Simulation summary

* gaseous Ru(NMe2)2⁺, doublet, cation of: bis(dimethylamido)ruthenium: B2GP-PLYP-D3(BJ)//ωB97X-D3(BJ) (remark: spin-contaminated) electronic spin-state splitting E_quartet − E_doublet 0.26 eV
* tetragonal (P42/nmc) HfO2 with Mg on 3.12% of the cation sites and compensating vacancies on 1.56% of the O sites, clamped to the polar phase's (001) plane at -2% biaxial strain, in its own lowest orientation, one quasi-random Hf31MgO63 cell: PBEsol (remark: not checked against measurements) theoretical band gap (counting any defect levels) 4.32 eV
* free-standing GeO2(001) (α-PbO2-type parent phase, Pbcn, No. 60, thickness of 4 cation layers), clean slab, indexed to a 4.3 × 5.3 × 4.8 Å bulk cell: r2SCAN+rVV10 (remark: not checked against measurements; it may have no barrier to the lower form; only metastable) ⟨d_bond⟩ in cation layer 1 from the surface (both faces averaged) 1.807 Å, ⟨d_bond⟩ in cation layer 2 from the surface (both faces averaged) 1.887 Å
* capture of a free electron by vapor-phase W(CO)3(N2) with dissociation to W(CO)2(N2)⁻ + CO: r2SCAN-D4//ωB97X-D3(BJ) (remark: not checked against measurements) 0 K thermochemical threshold energy 0.78 eV
* Mo(110) with adsorbed Mo(CH2CHCHCH2)2(CH2CHCHCH): rev-vdW-DF2 (remark: this method missed its lab check) energy of formation from Mo(s), CH4(g) and H2(g) 7.13 eV
* gaseous Sc(vinyl)Cl2⁻, doublet, rearranged, anion of: dichloro(vinyl)scandium: ωB97X-D3(BJ) shortest d(Sc–C) 2.256 Å, shortest d(Sc–Cl) 2.415 Å
* gadolinium-doped Hf0.5Zr0.5O2 in the polar Pca2_1 phase, Gd on 6.25% of cation sites with compensating V_O on 1.56% of O sites, (001) film, -1% biaxial strain, Hf15Zr15Gd2O63 SQS cell, homogeneous polarization switching via Pbcm with O crossing the cation planes: HSE06 on r2SCAN+rVV10 geometries (remark: 4f levels left out) theoretical band gap (at the transition state) 4.93 eV
* diamond cubic Si in Fd-3m, Au on Si's site next to N on Si's site, charge +1, spin 1/2, about C1 symmetry, nucleus: Si with 3 Si at 2.32 to 2.37 Å and 1 Au at 2.42 Å, 4.07 Å from the atom with the most spin: HSE06 Voronoi atomic spin population ρ 0.172 electrons, s-projected spin magnetization within the atom's PAW sphere 0.007 electrons, PAW-sphere p spin population of the atom 0.066 electrons, d contribution to the site's PAW-sphere spin magnetisation 0.002 electrons
* the aqueous reaction HF + SiH(OH)2(GeH3) → SiHF(OH)2 + GeH4, undissociated molecules at 1 mol/L in pure water, no explicit solvent: ωB97M-V/C-PCM//B3LYP-D4 (remark: checked against only a few measurements) ΔG_rxn at 25 °C -151.3 kJ mol⁻¹
* gaseous GaMe(OMe), name: methoxo(methyl)gallium: binary-encounter-Bethe (BEB) theory on Hartree-Fock orbitals with an ωB97M-V threshold (remark: not checked against measurements) peak electron-impact TICS 10.4 Å², electron energy E_max at peak ionization cross section 78 eV
* the gas-phase reaction Ir(acac)(CO)2 → Ir(acac)(CO) + CO, acac: acetylacetonato: a collision-limit estimate on r2SCAN-D4//PBE0-D3(BJ) (remark: not checked against measurements) log10 of the upper limit to the high-pressure-limit rate constant (s⁻¹) at 200 °C -15.8, log10 of the upper limit to the high-pressure-limit rate constant (s⁻¹) at 300 °C -9.9, log10 of the upper limit to the high-pressure-limit rate constant (s⁻¹) at 400 °C -5.7
* Pt(MeCp)Me3 adsorbed on W(110), with half a layer of O in threefold hollows (2×1), 0.88 intact molecules per nm²: r2SCAN+rVV10 closest-contact distance between adsorbate C and surface W atoms not bonded to each other 3.17 Å, largest Pt-C bond length change upon adsorption 0.029 Å, largest C-C bond length change upon adsorption 0.015 Å